N12 predicts that TaNbV2O10 (Amm2) has a calculated minimum vertical band gap of 1.568 eV.

RS-DDH predicts that HfZr2TiO8 (P-42m) (under biaxial strain of +1% in the (100) plane, other dimensions fixed) has a calculated minimum vertical band gap of 5.379 eV.